Calculated properties

monoclinic RuFeN4 (space group P2/m), 1 + 1 superlattice by DFT-r2SCAN (remark: doubtful) → enthalpy of formation 0.26 eV/atom